Computed values

- Si2N2O (Cmc21), sinoite structure, axes c < b < a, in tension along [100], other stresses relaxed: PBEsol (remark: the same calculation in r2SCAN missed its lab check; in r2SCAN an instability sets in before the peak; the crystal gives way abruptly) ideal tensile strength (ITS, first local maximum in true stress) 67.9 GPa
- GaN, complex of a phosphorus dopant on a nitrogen site and a magnesium dopant on a gallium site (P_N–Mg_Ga), charge 0, spin 1/2, about C3v symmetry, nucleus: Ga with 3 N at 1.92 to 1.95 Å and 1 P at 2.23 Å, 2.23 Å from the atom with the most spin, mean of 3 alike: PBEsol on HSE06 geometries integrated spin magnetization in the atom's Voronoi volume 0.011 electrons